{"compound": "Fe2Pd8Al", "space_group": "C2/m", "system": "(100) surface, 19.8 Å film", "method": "HSE06", "net magnetic moment μ [Bohr magnetons per atom]": 0.76}
{"compound": "CoAg2Al2 (11-20) surface", "space_group": "R3m, #160", "system": "film thickness 5.6 Å", "method": "PBEsol", "net magnetic moment μ [Bohr magnetons per atom]": 0.25}
{"compound": "Co2Pt", "system": "(001) film, about 11 Å thick, with Rh for the outermost Co", "method": "WC", "net magnetic moment μ [Bohr magnetons per atom]": 1.15}
{"compound": "ZrCo2P2", "system": "(100) slab, ≈7-Å-thick layer with the outermost Co substituted by Mn, indices in the ordered crystal's lattice basis", "method": "r2SCAN", "net magnetic moment μ [Bohr magnetons per atom]": 0.73}
{"compound": "Mn4Fe2GeSi", "space_group": "P-4m2", "method": "r2SCAN", "net magnetic moment μ [Bohr magnetons per atom]": 1.68}
{"compound": "CmPd3", "system": "(111) slab, ~7 Å thick, outermost Cm replaced by Hf", "method": "HSE06", "net magnetic moment μ [Bohr magnetons per atom]": 0.59}
{"compound": "iron digermanide", "system": "(100) slab, thickness ≈ 9 Å", "method": "PBEsol", "net magnetic moment μ [Bohr magnetons per atom]": 0.33}
{"compound": "URu2Si2 (100) surface", "space_group": "I4/mmm, #139", "system": "film thickness 4.1 Å", "method": "LDA", "remark": "not the ground state", "net magnetic moment μ [Bohr magnetons per atom]": 0.37}
{"compound": "Ba2UMnS4O2", "space_group": "I4/mmm, #139", "method": "HSE06", "net magnetic moment μ [Bohr magnetons per atom]": 0.50}
{"compound": "Mn2AlSi", "system": "(100) slab, ≈8-Å-thick layer with the outermost Al substituted by Ga, indices in the ordered crystal's lattice basis", "method": "r2SCAN", "net magnetic moment μ [Bohr magnetons per atom]": 1.45}
{"compound": "CoPd", "system": "(0001) slab, approximately 8 Å thick, {111} in cubic notation, with silver replacing the outermost palladium", "method": "HSE06", "net magnetic moment μ [Bohr magnetons per atom]": 1.02}
{"compound": "LaMnRuP2 (100) surface", "space_group": "I-4m2, #119", "system": "film thickness 10.0 Å", "method": "LDA", "net magnetic moment μ [Bohr magnetons per atom]": 0.17}
{"compound": "V4AlSe8 (001) surface", "space_group": "F-43m, #216", "system": "film thickness 5.0 Å", "method": "HSE06", "net magnetic moment μ [Bohr magnetons per atom]": 0.54}
{"compound": "Ni5Ge", "system": "(100) film, about 11 Å thick, with Pd for the outermost Ni", "method": "HSE06", "net magnetic moment μ [Bohr magnetons per atom]": 0.39}
{"compound": "CoPd4Ni3", "space_group": "P3m1, #156", "method": "PBEsol", "net magnetic moment μ [Bohr magnetons per atom]": 0.58}
{"compound": "NbMoAl6", "space_group": "C2/m, #12", "method": "PBEsol", "net magnetic moment μ [Bohr magnetons per atom]": 0.06}
{"compound": "MnCo3Ga4", "space_group": "P4/mmm, #123", "method": "HSEsol", "net magnetic moment μ [Bohr magnetons per atom]": 0.65}
{"compound": "TiCo2Se3", "space_group": "P21/m", "system": "sheet, 2 layers", "method": "HSE06", "net magnetic moment μ [Bohr magnetons per atom]": 0.67}
{"compound": "V3Se4", "space_group": "P63/m", "system": "(0001) surface, 8.3 Å film", "method": "PBEsol", "net magnetic moment μ [Bohr magnetons per atom]": 0.22}
{"compound": "Mo3MnAl2C2", "space_group": "Cm, #8", "method": "BEEF-vdW", "net magnetic moment μ [Bohr magnetons per atom]": 0.24}
{"compound": "Li3TbBi2 (10-10) surface", "space_group": "P-3m1, #164", "system": "film thickness 8.0 Å", "method": "r2SCAN", "net magnetic moment μ [Bohr magnetons per atom]": 1.00}
{"compound": "KOsOBr4", "space_group": "C2/m, #12", "method": "rVV10", "net magnetic moment μ [Bohr magnetons per atom]": 0.09}
{"compound": "Zr5Fe4Co (110) surface", "space_group": "P4/mmm, #123", "system": "film thickness 4.4 Å", "method": "r2SCAN+rVV10", "net magnetic moment μ [Bohr magnetons per atom]": 0.48}
{"compound": "MnAu2Ag6", "space_group": "C2/m", "system": "(001) surface, 12.1 Å film", "method": "r2SCAN", "net magnetic moment μ [Bohr magnetons per atom]": 0.52}
{"compound": "Ir4Ni4Pd", "space_group": "I4/mmm, #139", "method": "r2SCAN+rVV10", "net magnetic moment μ [Bohr magnetons per atom]": 0.55}
{"compound": "Ag2Cu2TeO6", "system": "(010) slab, ≈9-Å-thick layer with the outermost Cu substituted by Zn, indices in the ordered crystal's lattice basis", "method": "HSE06", "net magnetic moment μ [Bohr magnetons per atom]": 0.09}
{"compound": "TaFeTe2", "space_group": "P3m1", "system": "sheet, 3 layers", "method": "rVV10", "net magnetic moment μ [Bohr magnetons per atom]": 0.23}
{"compound": "europium(III) oxybromide", "space_group": "P4/nmm, #129", "method": "r2SCAN", "net magnetic moment μ [Bohr magnetons per atom]": 2.00}
{"compound": "GdPdSb", "space_group": "P6_3mc, #186", "method": "PBEsol+U+SOC", "net magnetic moment μ [Bohr magnetons per atom]": 2.33}
{"compound": "MnRh2Al", "space_group": "Fm-3m", "system": "(110) surface, 6.3 Å film", "method": "LDA", "net magnetic moment μ [Bohr magnetons per atom]": 1.04}
{"compound": "CoAl5", "space_group": "P-3m1, #164", "method": "r2SCAN", "net magnetic moment μ [Bohr magnetons per atom]": 0.14}
{"compound": "U2Ir2In (100) surface", "space_group": "P4/mbm, #127", "system": "film thickness 11.4 Å", "method": "rVV10", "net magnetic moment μ [Bohr magnetons per atom]": 0.72}